Computed values

At the r²SCAN+U, scaled to measurement level, Ca3Lu2Ge3O12 garnet shows an energy of Mn²⁺'s emission from r2SCAN+U of 2.07 eV.

At the r²SCAN+rVV10 level, a neutral vacant cadmium site in orthorhombic Cd3 K2 Te4 (No. 62) (Cd-rich limit) shows a formation energy of 2.08 eV.